According to MACE-MPA-0 (machine-learned potential), CuSi2 (copper silicide) [Fm-3m, cubic] has an E_f of 0.20 eV/atom.
According to DFT-HSE06, the Ta-W compound Ta3W2 [R-3m, rhombohedral] has an E_f of -0.10 eV/atom.